Calculated properties

Task: estimate the PBEsol result for SnPt5P in P4/mmm.
Answer: calculated band gap 0.00 eV

Task: estimate the PBEsol result for WTi2HfN4 in Pmm2.
Answer: calculated band gap 0.00 eV

Task: estimate the DD-RSH-CAM result for PtSSe in C2/m (+2.4% equibiaxial strain in (100), other strain components zero).
Answer: calculated band gap 1.06 eV

Q: What does HSE06 give for Ag3CaGe in P4mm (at the lattice parameters of CaPd3Ge)?
A: The calculated band gap is 0.00 eV.

Task: estimate the HSE06 result for Pd2Cl5F3 in Cm.
Answer: calculated band gap 1.24 eV

Task: estimate the CAM-B3LYP result for MgNaAs in P4/nmm.
Answer: calculated band gap 4.49 eV

Q: What does PBEsol give for Co6MoTa in P-6m2 (at the lattice parameters of TaMoRh6)?
A: The calculated band gap is 0.00 eV.

Task: estimate the r2SCAN result for Mn3Ir3CrV in P-6m2 (+2% uniaxial deformation along [11-20]).
Answer: calculated band gap 0.00 eV

Q: What does HSE06 give for Cu3Al2Mo3 in P-4m2?
A: The calculated band gap is 0.00 eV.

Q: What does HSE12s give for PbPtSeTe in Pmn2_1?
A: The calculated band gap is 0.00 eV.

Task: estimate the HSE06 result for IrTi2Si5 in C222.
Answer: calculated band gap 0.00 eV

Task: estimate the GW (G0W0@r2SCAN) result for InMnAgS3 in P1.
Answer: calculated band gap 1.55 eV

Task: estimate the PBEsol+D3(BJ) result for IrSr2H5 in I4mm.
Answer: calculated band gap 0.57 eV

Task: estimate the HSE06 result for Al4Ni3Ru in Im-3m.
Answer: calculated band gap 0.00 eV

Task: estimate the LDA result for L21 Co2TiGe (-1% (110) biaxial strain).
Answer: calculated band gap 0.00 eV

Task: estimate the DD-RSH-CAM result for RbIF in I4/mmm (at the lattice parameters of CsIF).
Answer: calculated band gap 4.67 eV